Computed values

Within PET-OMAD-S+D3(BJ) (machine-learned potential), BiSbSe2Te (space group C2/m, no. 12) is found to have a shear modulus (Hill average) of 23.25 GPa, a Young's modulus (Hill average) of 59.92 GPa and a Poisson's ratio (Hill average) of 0.289. VMnAlC (space group P-6m2, no. 187) was studied in PET-OMat-S (machine-learned potential), where its shear modulus (Hill average) equals 111.5 GPa, its Young's modulus (Hill average) equals 270.1 GPa, its elastic constant C11 equals 303.3 GPa, its elastic constant C12 equals 72.68 GPa, its elastic constant C13 equals 89.38 GPa and its elastic constant C33 equals 296.7 GPa.